Task: estimate the r2SCAN+rVV10 result for PH₃ adsorbate on the Ti-terminated face of bare TiN(111) (adsorbed without dissociation, 1.08/nm²) (remark: the slab's magnetism is unchecked; the slab's magnetism is probably much exaggerated; at best metastable, as a reacted form is lower in r2SCAN+rVV10).
Answer: min. d(P–Ti), adsorbate P to surface Ti 2.60 Å, min. d(H–Ti), adsorbate H to surface Ti 1.79 Å and largest P-H bond length change upon adsorption 0.244 Å

Q: What does ωB97M-V/SMD//B3LYP-D4 with 12 explicit outer waters give for the conversion of aqueous [TiO(C₂H₂O₄)(H₂O)₄]²⁺ to [Ti(C₂O₄)(OH)(H₂O)₃]⁺ and H⁺ accompanied by loss of one H₂O (ligand, in any protonation state: oxalate) (remark: this method missed its lab check; the method's mean absolute error on like measurements is 1.6 log units; a structure keeps a stray imaginary mode)?
A: The −log Ka at 25 °C is -3.6 and the standard Gibbs energy of reaction (ΔrG°) at 25 °C is -20.5 kJ mol⁻¹.

Task: estimate the transition-state theory on HSE06-D3(BJ)//r2SCAN+rVV10 with a CCSD(T) cluster correction result for the reaction Si2H6(g) → Si2H5* + H* (dissociative adsorption) at the two atoms of the upper terrace's last dimer (bare Si and bare Si) on otherwise hydrogen-terminated Si(001) 2x1 surface with rebonded SB-type steps (lateral cell area of 4.73 nm²) (remark: r2SCAN+rVV10 missed its lab check on barriers; a bare dimer is flat rather than buckled in some state).
Answer: common logarithm of the barrier-crossing frequency per free site, in s⁻¹, from the gas at 1 Torr and 400 °C 1.5, common logarithm of the barrier-crossing frequency per free site, in s⁻¹, from the gas at 1 Torr and 600 °C 1.5, common logarithm of the barrier-crossing frequency per free site, in s⁻¹, from the gas at 1 Torr and 800 °C 1.6 and common logarithm of the barrier-crossing frequency per free site, in s⁻¹, from the gas at 1 Torr and 1000 °C 1.7

Task: estimate the PBEsol with a finer k-mesh on r2SCAN+rVV10 geometries result for a P4mm BaTiO₃(001) slab between two SrO-terminated SrRuO₃(001) electrodes held at the same potential (17 cation layers, TiO₂-terminated, -2% biaxial strain, cubic perovskite SrRuO₃ strained to match the film, abrupt interfaces, single domain) (remark: the same calculation in r2SCAN+rVV10 missed its lab check; sensitive to spin; a band edge is near the Fermi level in r2SCAN+rVV10, so carriers may spill into the film; includes any change in the interface's bonding).
Answer: change in the interfacial barrier EC − EF on ferroelectric switching (P away from minus toward the electrode) 1.09 eV